Computed values

PBEsol predicts that orthorhombic CoPd (Pmma) ((001) in-plane biaxial strain of +1.5%) has a volume of 13 Å³/atom.
r²SCAN gives tetragonal Y4CGe2 (I4/mmm) a volume of 24 Å³/atom.